Computed values

When tetragonal TlGa3S4 (I422) is calculated with DFT (r2SCAN) (remark: doubtful: the cell and its end members may not have kept one structure), the energy relative to the composition-weighted average of TlS and GaS in their I4/mcm forms is -147.2 meV atom⁻¹.